Computed values

Calculations on rhombohedral TlInSe2 (thallium indium selenide) (R3m) with r²SCAN yield a calculated band gap of 0.62 eV. Experiment gives TlInSe2 (I4/mcm) a band gap of 1.21 eV (single crystal, indirect).

With r²SCAN, we obtain for the (100) surface of Cs2KGaOS2 (P21/c) a surface energy of 0.32 J/m².